{"compound": "SrY4Rh5(110) slab", "space_group": "P4/mmm", "system": "7.2 Å film", "method": "HSE06", "remark": "doubtful: it includes the strain energy of another functional's geometry", "γ_surf [J/m²]": 1.27}